Simulation summary

crystal	system	theory	remark	2D stress along the metal-oxygen chain axis (positive if tensile) [N/m]	2D stress along the halogen-bridged axis (positive if tensile) [N/m]
two-dimensional NbOCl2 monolayer with the NbOI2-type lattice	biaxial strain ε = +4%, relaxation started from a polar configuration	r2SCAN+rVV10	not checked against measurements	3.39	2.92